DFT results

compound & symmetry & system & theory & remark & work function [eV] \\
\hline
HfNiSi2 & P4/nmm & (100) surface, 11.0 Å film & DFT (PBEsol) & - & 4.41 \\
SrMgTiPt$_{2}$ intermetallic & I$\bar{4}$m2 & (100) surface, 4.3 Å thick & DFT (r2SCAN) & - & 3.07 \\
Ta$_{2}$W$_{2}$Mo intermetallic & R$\bar{3}$m & (10$\bar{1}$1) surface, 11.3 Å thick & OFR2 & - & 3.82 \\
ScPd$_{6}$Ga$_{2}$ intermetallic & C2/m & (110) surface, 7.7 Å thick & hybrid DFT (HSE06) & - & 4.49 \\
Mo & - & thin film exposing the (001) face, thickness ≈ 8 Å, W substituted for the outermost Mo & HSE12s & - & 4.28 \\
VCo$_{3}$Ga$_{2}$ intermetallic & P4/mmm & (110) surface, 7.6 Å thick & DFT (PBEsol) & - & 4.71 \\
dysprosium niobium oxide (DyNbO$_{4}$) & C2/c & (010) surface, 5.5 Å thick & DFT (PBEsol) & - & 5.89 \\
Au$_{4}$Ag$_{5}$In intermetallic & C2/m & (100) surface, 14.5 Å thick & WC & doubtful: the k-mesh, or the interpolation on it, may be too coarse & 4.47 \\
zirconium cobalt germanide (ZrCoGe) & P4/nmm & (001) surface, 12.8 Å thick & vdW-DF2 & - & 3.57 \\
MgYAl4 & P-3m1 & (10-10) surface, 9.5 Å film & HSEsol & doubtful & 3.44 \\
Co$_{2}$Fe intermetallic & I4/mcm & (101) surface, 6.8 Å thick & TASK & - & 3.73 \\
LuNiAl$_{2}$ intermetallic & Cmcm & (001) surface, 6.8 Å thick & hybrid DFT (HSE06) & - & 3.97 \\
titanium palladium gallium antimonide (Ti$_{2}$Pd$_{2}$GaSb) & I$\bar{4}$2d & (110) surface, 8.5 Å thick & DFT (PBEsol) & - & 4.17 \\
Mg2Sc3Cu & P4/mmm & (110) surface, 9.2 Å film & OFR2 & - & 3.44 \\
Sc$_{2}$NiAg intermetallic & P4/mmm & (110) surface, 4.5 Å thick & BEEF-vdW & - & 3.41 \\
Sc$_{2}$Hf$_{2}$Zr intermetallic & R$\bar{3}$m & (0001) surface, 13.0 Å thick & DFT (PBEsol) & - & 4.48 \\
Y$_{3}$Cu$_{2}$Zn$_{4}$ intermetallic & - & thin film exposing the (001) face, ~8 Å thick, indexed on the ordered crystal's axes, outermost Y replaced by La & DFT (PBEsol) & - & 3.23 \\
Y2SnC & P63/mmc & (11-20) surface, 5.4 Å film & hybrid DFT (HSE06) & - & 2.73 \\
CrIr$_{3}$ intermetallic & Pm$\bar{3}$m & (311) surface, 3.4 Å thick & DFT (PBEsol) & - & 4.92 \\
Ti$_{5}$CN$_{4}$ & I4/mmm & (110) surface, 4.2 Å thick & DFT (PBEsol) & - & 2.85 \\
Mg2Ag3In & Cmmm & (010) surface, 13.9 Å film & DFT-LDA & - & 4.22 \\
AgCuSn intermetallic & F$\bar{4}$3m & (110) surface, 6.4 Å thick & DFT (r2SCAN) & - & 4.41 \\
vanadium gold sulfide (V$_{2}$AuS$_{4}$) & Imm2 & (100) surface, 4.7 Å thick & DFT (PBEsol) & - & 4.95 \\
iron niobium germanide (FeNbGe$_{2}$) & P4/nmm & (100) surface, 3.6 Å thick & hybrid DFT (HSE06) & doubtful & 4.22 \\